First-principles data

When MoW₃ (Fm3̄m) is calculated with PET-OMAD-S (machine-learned potential), the isotropic aggregate VS is 2.560 km s⁻¹ and the Debye temperature (elastic) is 341.7 K.